Calculated properties

When Ti replacing Ni at the (110) twin boundary in NiSi with the MnP structure (one solute per 0.68 nm² of boundary area) is calculated with RPBE (remark: not checked against measurements), the energy change on moving the solute from a substitutional site in bulk NiSi to the most stable segregation site is -0.66 eV.